DFT results

We ran r²SCAN shifted to the HSE06 gap on Li3Sc3ZrS8 (R-3m) and found that its refractive index at long wavelengths is 2.53, its electronic permittivity is 6.41, its refractive index at 589 nm is 2.76, its birefringence at long wavelengths is 0.211, its birefringence at 589 nm is 0.309 and its onset of direct absorption at 1 per μm is 2.52 eV.
When AsCa2PRb2 (P4mm, no. 99) is calculated with r²SCAN+rVV10, the electrons per atom (filled shells, P 3p) is 4.9 and the band centre from the valence band top (filled shells, P 3p) is -0.55 eV.
We ran r2SCAN meta-GGA on Cr2CsO8Sn (C2/m, no. 12) and found that its Curie temperature is 52 K, its mean field temperature is 129 K, its Curie Weiss temperature is 129 K and its magnon bandwidth is 234 meV.
When CsLiPbF6 (P312) is calculated with r²SCAN shifted to the HSE06 gap, the refractive index at 589 nm (across c) is 1.48 and the refractive index at 589 nm (along c) is 1.47.